First-principles data

Task: estimate the DFT-r2SCAN result for Al3In2N2Sb3 (Cm).
Answer: density of states within about 0.2 eV of the Fermi energy 0.094 states/eV per atom

Task: estimate the DFT (LDA) result for Cr$_{2}$BiTe$_{6}$ (P-31m) (ferromagnetic order).
Answer: density of states within about 0.4 eV of the Fermi energy 0.556 states/eV per atom, spin polarization near E$_{F}$ 11.30 % and maximum local spin moment 2.276 μ_B

Task: estimate the DFT-PBEsol result for MgLaCu$_{2}$ (Fm-3m).
Answer: atomic volume 19.6 Å3/atom

Task: estimate the DFT-r2SCAN result for BiNbO$_{4}$ (I4$_{1}$/amd).
Answer: elastic constant C$_{13}$ 87.94 GPa, elastic constant C$_{33}$ 239.2 GPa, elastic constant C$_{44}$ 26.95 GPa, Poisson's ratio from the Hill-averaged bulk and shear moduli 0.372, longitudinal wave velocity of the polycrystalline aggregate 5.166 km/s and polycrystalline transverse sound velocity 2.335 km/s

Task: estimate the MACE-MPA-0 (machine-learned potential) result for Yb$_{4}$Sb$_{2}$O (I4/mmm).
Answer: atomic volume 24.9 Å3/atom

Task: estimate the DFT-HSE06 result for Ba$_{2}$MgP$_{2}$ (Cmc2$_{1}$).
Answer: calculated minimum vertical band gap 1.832 eV

Task: estimate the rev-vdW-DF2 result for HfH2Te2 (C2/m).
Answer: atomic volume 25.1 Å3/atom

Q: What does PBEsol+D3(BJ) give for Hg$_{8}$SeS$_{3}$Te$_{4}$ (C2) (remark: doubtful: it includes the strain energy of another functional's geometry)?
A: The formation energy from the elements is -0.14 eV atom⁻¹.

Task: estimate the HSE12s result for Cu3VSe4 (P-43m) (started as Cmm2).
Answer: calculated minimum vertical band gap 2.011 eV

Q: What does PET-OMat-S (machine-learned potential) give for TiMo$_{3}$Co$_{8}$ (P3m1)?
A: The atomic volume is 12.1 Å3/atom.

Q: What does DFT-r2SCAN give for V$_{5}$Se$_{4}$ (I4/m) (under biaxial strain of +2.25% in the (001) plane)?
A: The strain perpendicular to the (001) plane is -1.432 %.

Task: estimate the DFT-r2SCAN result for LaCu$_{2}$Ga$_{2}$ (P4/nmm) (constrained to the LaRh$_{2}$Ga$_{2}$ lattice).
Answer: nearest-neighbor distance averaged over all atoms 2.653 Å and mean distance between the Cu site and its first-shell neighbors 2.506 Å